Simulation summary

B₆N₅P [R32] by rVV10 -> compression modulus 115 GPa
anhydrite (CaSO4) [Cmcm], -3% biaxial strain in the (010) plane by HSE06@PBE -> calculated direct band gap 8.801 eV